Simulation summary

H2 adsorbed on hydroxylated monoclinic ZrO2(-111), with 4.5 bridging OH per nm², carrying the product of O-H* + MoO2(acac)2 → O-MoO2(acac)* + Hacac (supercell area of 1.33 nm²) was studied in r2SCAN+rVV10, where its shortest hydrogen–zirconium distance, from the molecule to the surface equals 2.57 Å and its total Bader charge of the adsorbed molecule equals 0.01 e.